Computed values

| Compound | Space group | Functional | Calculated E$_{onset}$ − E$_{g}$ [eV] | Direct absorption onset at α = 10 μm⁻¹ [eV] | α at 589 nm (direct transitions only) [per μm] | Ideal solar cell efficiency η (thickness L = 0.5 μm, direct absorption) [%] |
|---|---|---|---|---|---|---|
| AlZn$_{2}$CuSe$_{4}$ | I$\bar{4}$2m | r2SCAN shifted to the HSE06 gap | 0.11 | 3.64 | 0.00 | 14.9 |